Simulation summary

Q: What does r²SCAN give for SnZnCu2Se3Te (No. 8)?
A: The wavenumber of the lowest-lying optical phonon at the Brillouin zone centre (negative if imaginary) is 56.65 cm^-1.

Task: estimate the MS-PBEl result for Ni4PdCr (No. 216) (remark: not the ground state).
Answer: total magnetic moment per atom 1.0 μ_B/atom

Q: What does GLLB-SC give for PbZnBeTe3 (No. 9)?
A: The electron effective mass m* is 0.37 m_e.

Q: What does PBEsol on HSE06 bands + spin-orbit coupling give for ZrCaN2 (No. 166) (P = 8 GPa)?
A: The isotropic average of the electron mobility at T = 300 K is 425.3 cm²/(V s), the electron mobility in the ab plane at 300 K is 433.5 cm²/(V s), the electron mobility parallel to c at 300 K is 408.9 cm²/(V s), the one-third of the trace of the hole mobility tensor at 300 K is 201.8 cm²/(V s), the in-plane (ab) hole mobility at 300 K is 238.8 cm²/(V s) and the c-axis hole mobility at 300 K is 127.7 cm²/(V s).

Task: estimate the M06-SX result for Y2SSe2 (No. 71) (constrained to the Sc2SSe2 lattice).
Answer: computed E_g 1.4 eV

Task: estimate the r2SCAN+D3(BJ)-ATM result for Ag2SI4 (No. 87).
Answer: low-frequency dielectric constant 18

Task: estimate the r²SCAN result for YIn3Sb2S6 (No. 8).
Answer: cell volume per atom 27 Å3/atom

Q: What does optB86b-vdW give for WMoSi4 (No. 65) (constrained to the MoWGe4 lattice)?
A: The mean density of states in a window of roughly ±0.2 eV centred on E_F is 0.135 states/eV per atom.